First-principles data

Q: What does LAK on r2SCAN geometries give for an O atom (bonded to 1 In and 2 Ga; 3.54 Å from the defect) at interstitial H (charge -1; as a hydroxyl; nearest metals Ga at 2.5 Å, Ga at 2.6 Å, Ga at 2.8 Å, Ga at 3.0 Å and Ga at 3.2 Å) in amorphous In-Ga-O with In:Ga = 1:5 (remark: such values missed their lab check; a learned potential made the glass; metals trap two of the electrons, and in HSE06 such forms are almost never as stable as charge +1; includes a lasting rearrangement of the glass)?
A: The oxygen-17 quadrupolar coupling C_Q is 5.57 MHz.

Q: What does r²SCAN give for an O atom (bonded to 2 Ga; to 3 Ga without the defect; 3.11 Å from the defect) at an O vacancy (charge +2; the missing O was bonded to 2 Ga; nearest metals Ga at 2.5 Å, Ga at 2.9 Å, Ga at 3.2 Å, Ga at 3.4 Å and Ga at 3.6 Å) in non-crystalline Ga2O3 (remark: not checked against measurements; a learned potential made the glass; includes a lasting rearrangement of the glass; without the cell's charged background, about 0.2 eV higher per unit of positive charge; with the core hole its sign may differ)?
A: The initial-state ΔBE(O 1s) vs. the O mean in the defect-free film is -0.50 eV and the O 1s binding energy shift in the initial-state approximation, relative to the same atom without the defect is -0.54 eV.

Task: estimate the transition-state theory on HSE06-D3(BJ)//r2SCAN+rVV10 result for the ligand transfer F* + SnCl4 → Cl* + SnFCl3, which hands Cl to a top Hf atom (originally bonded to 6 F) on amorphous HfF4 (1.39 nm² cell) (remark: r2SCAN+rVV10 missed its lab check on barriers; a higher saddle may lie on the way; a lower path may exist; one site of one small amorphous model; the products lie above the transition state).
Answer: log10 of the rate per empty site in s⁻¹ for gas-phase reactant at 1 Torr crossing the barrier at 150 °C 4.0, log10 of the rate per empty site in s⁻¹ for gas-phase reactant at 1 Torr crossing the barrier at 250 °C 3.2, log10 of the rate per empty site in s⁻¹ for gas-phase reactant at 1 Torr crossing the barrier at 350 °C 2.7, log10 of the first-order rate constant in s⁻¹ for reaction of the adsorbed reactant at 150 °C 8.5, log10 of the first-order rate constant in s⁻¹ for reaction of the adsorbed reactant at 250 °C 9.2 and log10 of the first-order rate constant in s⁻¹ for reaction of the adsorbed reactant at 350 °C 9.7

Q: What does rev-vdW-DF2 give for an ordered monolayer of the phosphonic acid C10H6F17O3P (R-PO(OH)2 → RPO3H* + H*, R = 1H,1H,2H,2H-perfluorodecyl, H* on a surface anion) on adsorbate-free monoclinic ZrO2(001) surface (packing density 1.86 molecules/nm², 1 per supercell) (remark: protons moved, so the layer isn't quite the equation's product; includes a rearrangement of the surface; the reference surface relaxed to a lower form)?
A: The gauche defect count of the molecular tails is 0 per cell, the avg. no. of bonds to substrate is 4 per molecule and the average adsorbate–substrate bond length d(O–Zr) is 2.25 angstrom.